Calculated properties

Ir(111), with a quarter layer of O in fcc hollows (2×2), I atom (in HfI3; bonded to Hf) of reacted HfI4 (split into HfI3 (on Ir and O) and I (on Ir)), coverage 0.98 per nm² by r2SCAN on r2SCAN+rVV10 geometries (remark: other products may be lower) => I Bader charge (ground state) -0.55 e
bare CoSi2(111), ending in a Si-Co-Si trilayer, I atom (bonded to Co and Si of the surface) of reacted HI (split into I (on Co and Si) and H (on Co)), coverage 0.91 per nm² by r2SCAN on r2SCAN+rVV10 geometries (remark: other products may be lower) => I Bader charge (ground state) -0.28 e, QTAIM charge of I in the presence of the core hole, including the hole's charge 0.07 e, adsorbate's uptake of Bader electrons in response to core ionisation (overstates the charge transfer) 0.65
bare NiAl(110), I atom (bonded to 2 Ni and Al of the surface; one of 3 alike) of reacted SiI4 (split into Si (on Al and Ni) and 4 × I (on Al and Ni)), coverage 1.08 per nm² by r2SCAN on r2SCAN+rVV10 geometries (remark: other products may be lower) => I Bader charge (ground state) -0.43 e, QTAIM charge of I in the presence of the core hole, including the hole's charge -0.05 e, adsorbate's uptake of Bader electrons in response to core ionisation (overstates the charge transfer) 0.71, CLS_max − CLS_min for I 3d5/2 over like atoms (initial state) 0.10 eV
(2×1)-reconstructed Si(100) surface with each dimer atom capped by one H, I atom (in HfI3; bonded to Hf; one of 3 alike) of the adsorbed product of the step Si-H* + HfI4 → Si-HfI3* + HI, coverage 0.85 × 10¹⁴ cm⁻² by r2SCAN on r2SCAN+rVV10 geometries (remark: the product may have lower forms) => I Bader charge (ground state) -0.48 e, QTAIM charge of I in the presence of the core hole, including the hole's charge 0.14 e, adsorbate's uptake of Bader electrons in response to core ionisation (overstates the charge transfer) 0.27, CLS_max − CLS_min for I 3d5/2 over like atoms (initial state) 0.11 eV
pristine Si0.5Ge0.5(100) with buckled dimers in a p(2×2) arrangement, I atom (bonded to Si of the surface) of reacted SiH2I2 (split into H2ISi (on Ge and Si) and I (on Si)), coverage 0.82 × 10¹⁴ cm⁻² by r2SCAN on r2SCAN+rVV10 geometries (remark: one random arrangement of the alloy; other products may be lower) => I Bader charge (ground state) -0.54 e, QTAIM charge of I in the presence of the core hole, including the hole's charge 0.07 e, adsorbate's uptake of Bader electrons in response to core ionisation (overstates the charge transfer) 0.31
bare α-Al2O3(0001), I atom (bonded to Al of the surface) of reacted SiI4 (split into I3Si (on Al and O) and I (on Al)), coverage 0.73 per nm² by r2SCAN on r2SCAN+rVV10 geometries (remark: other products may be lower) => I Bader charge (ground state) -0.76 e, QTAIM charge of I in the presence of the core hole, including the hole's charge 0.06 e, adsorbate's uptake of Bader electrons in response to core ionisation (overstates the charge transfer) 0.16
NH2/NH-terminated β-Si3N4(0001) with 6.0 NH2 nm⁻² and 6.0 NH nm⁻², I atom (bonded to Si; accepting an H bond from N) of intact adsorbed SiH2I2, coverage 0.67 × 10¹⁴ cm⁻² by r2SCAN on r2SCAN+rVV10 geometries => I Bader charge (ground state) -0.63 e, QTAIM charge of I in the presence of the core hole, including the hole's charge 0.08 e, adsorbate's uptake of Bader electrons in response to core ionisation (overstates the charge transfer) 0.12
hexagonal CdS (cadmium sulphide) [P63mc], I substituting for S at the I2 intrinsic stacking fault on (0001), net charge +1 e by r²SCAN => net atomic charge of I from Bader analysis, site nearest the fault plane -0.46 e, distance between iodine and its closest atom, for I on the site nearest the fault plane 2.967 angstrom, net atomic charge of I from Bader analysis, far from the fault -0.47 e, distance between I and its closest neighboring atom, far from the fault 2.968 angstrom